Simulation summary

compound  symmetry  case  theory  remark  result
I/Cu(111) with 4.6 I atoms nm⁻² adsorbed on the originally clean surface  -  reaction 1/2 I2(g) → I(surface), 0.66 nm² cell  RPBE//r²SCAN+rVV10  r2SCAN+rVV10 missed its lab check  mean reaction energy (from zero up to this coverage) -1.15 eV; mean reaction energy (from 1.5 per nm² up to this coverage) -1.13 eV
amorphous indium gallium oxide with an atomic In:Ga ratio of 3:1  -  O atom (bonded to 4 In; 3.06 Å from the defect) at interstitial H (charge -1; as a hydroxyl; nearest metals In at 2.6 Å, In at 2.6 Å, In at 2.6 Å, In at 2.8 Å and In at 3.1 Å)  r2SCAN  not checked against measurements; a learned potential made the glass; it may ionize in a larger cell; metals trap two of the electrons, and in HSE06 such forms are almost never as stable as charge +1; includes a lasting rearrangement of the glass; without the cell's charged background, about 0.2 eV higher per unit of positive charge; with the core hole its sign may differ  initial-state O 1s binding-energy shift (relative to its element's mean in the defect-free film) -0.43 eV; initial-state O 1s binding-energy shift (relative to the same atom without the defect) 0.04 eV
amorphous gallium zinc oxide with an atomic Ga:Zn ratio of 5:1  -  O atom (neighbours Ga at 1.84 Å (which has 5 O), Ga at 1.85 Å (3 O), Zn at 2.04 Å (5 O); 3.24 Å from the defect) at an O vacancy (charge +1; the missing O was bonded to 3 Ga; nearest metals Ga at 1.6 Å, Ga at 2.7 Å, Ga at 2.8 Å, Ga at 3.1 Å and Ga at 3.4 Å)  r2SCAN  not checked against measurements; a learned potential made the glass; this form is never the stable one in HSE06  isotropic ¹⁷O hyperfine coupling -64.2 MHz; principal ¹⁷O hyperfine value (smallest in size) -50.9 MHz; principal ¹⁷O hyperfine value (middle in size) -51.4 MHz; principal ¹⁷O hyperfine value (largest in size) -90.3 MHz
3C-SiC:B (F-43m, [B] = 3.0×10²¹ cm⁻³, 6.25% of C sites)  -  periodic array of neutral dopants, at the undoped r2SCAN lattice, no spin-orbit coupling  HSE06 on r²SCAN geometries  this method missed its lab check; the mass is rough, as the band is strongly mixed  optical effective mass of the holes 0.682 m_e; unscreened plasma energy 2.47 eV
F at the Σ9 (221)[1-10] symmetric tilt grain boundary in fcc Rh  -  substituting for Rh, 1.15 solute atoms per nm²  LAK + Landauer transport  the same calculation in r2SCAN missed its lab check on pure metals' clean boundaries; may not be converged  specific resistance added to the clean boundary's 0.028 fΩ m²; specific resistance 0.424 fΩ m²; mean electron reflection probability 49.1 %; Landauer conductance per area 1.157 ×10¹⁵ S/m²
gas-phase dissociative ionization e⁻ + MgCl(OMe) → MgCl + OCH3⁺ (rearranged) + 2 e⁻  -  -  CCSD(T)//ωB97X-D3(BJ)  not checked against measurements  thermochemical threshold energy at 0 K 11.30 eV
the gas-phase reaction SiH3Br → SiH2Br + H  -  -  a collision-limit estimate on r²SCAN-D4//PBE0-D3(BJ) with Lindemann falloff  not checked against measurements  log10 of an upper bound on the rate constant in s⁻¹ (300 °C, in 100 Pa of N2) -18.8
non-crystalline SiO2 with 4.1 surface OH groups per square nanometer  -  reaction [C6H6N]* + MoO2Cl2 → Cl* + [C6H6N]MoO2Cl at a full inhibitor layer of aniline (bound by aniline + OH* → C6H6N* + H2O; 3.4 per nm²), less one molecule per cell,, 1.45 nm² cell  HSE06-D3(BJ)//r²SCAN+rVV10  not checked against measurements; one patch of a glass that a learned potential made; the slab has a lower form  transition-state energy (relative to the separated reactants) 0.78 eV; activation barrier (from the adsorbed state) 1.58 eV; reaction energy (from the separated reactants to the adsorbed products) -0.10 eV; reaction energy (from the separated reactants to the separated products) 0.82 eV
the gas-phase reaction SiH3N(C(CH3)(NCH(CH3)2))(CH(CH3)2) → SiH3N(C(CH3)(NCHCH3))(CH(CH3)2) + CH3  -  -  CCSD(T)//PBE0-D3(BJ)  not checked against measurements  reaction enthalpy at 298 K 320.4 kJ/mol
Ru(tmm)(CO)3 adsorbed on Ru(0001) precovered with 5.0 O per nm²  -  1.59 nm² cell, tmm: trimethylenemethane  RPBE//rev-vdW-DF2  the same calculation in rev-vdW-DF2 missed its lab check on clean surfaces; an adsorbed state may be short-lived  change in adsorption energy from the clean surface (positive if weaker) 1.02 eV
zinc blende Si0.5Ge0.5  -  Co_Si, an ordered alloy, in its lowest form at each charge  HSE06  not checked against measurements  lowest principal value of the elastic dipole (positive if it expands the crystal) (charge -1, Fermi level at the valence band top) -4.6 eV; middle principal value of the elastic dipole (positive if it expands the crystal) (charge -1, Fermi level at the valence band top) 3.0 eV; highest principal value of the elastic dipole (positive if it expands the crystal) (charge -1, Fermi level at the valence band top) 3.2 eV
third transition state in the aqueous cleavage of the Si-N bond of SiF3-N(SiH3)2 (a cluster model of silicon nitride) by HF with H3O⁺  -  3 further explicit waters, etchant at 1 mol/L, its parts already together, associative path; at this point: Si-N breaks  B3LYP-D4/C-PCM  -  Si-N distance (bond to the leaving group) 2.689 Å; magnitude of the imaginary frequency 110 cm-1
molybdenite (MoS2)  P6_3/mmc  Al_i  r²SCAN+rVV10 with HSE06 band edges  a further charge may be stable; a lower state may be missing  lowest stable charge 0.00 e
hydroxylated α-Al2O3(0001) surface with 15.3 bridging OH groups per nm²  -  C atom (bonded to 3 H and C; one of 4 alike) of intact adsorbed Zr(NEtMe)4, coverage 0.73 per nm²  r²SCAN+rVV10  -  bond length C-H 1.09 Å; bond length C-C 1.53 Å; height above the adsorbate-free surface's top heavy atom 3.1 Å
reduced-density amorphous InGaZnO4 (ρ = 4.75 g cm⁻³)  -  O atom (bonded to 2 In and 1 Zn; 3.92 Å from the defect) at an O vacancy holding two H (charge +2; as one H on metal and a hydroxyl; the missing O was bonded to 2 In and 1 Ga; nearest metals Ga at 1.7 Å, In at 2.0 Å, In at 2.4 Å, Ga at 3.3 Å and Zn at 3.8 Å)  HSE06 on r²SCAN geometries  such values missed their lab check; a learned potential made the glass  quadrupole coupling C_Q of ¹⁷O 4.53 MHz
free-standing (111) slab of monoclinic (P21/c) HfO2 with 2 cation layers  -  with 4 × (O replaced by 2 F) on each face per 49 Å² cell  one-shot HSE06 on r²SCAN+rVV10 orbitals and geometries  this method missed its lab check; it may have no barrier to the lower form; only metastable; the k-mesh can miss a band edge  ionisation energy (from the bulk band edge, mean of both faces) 10.88 eV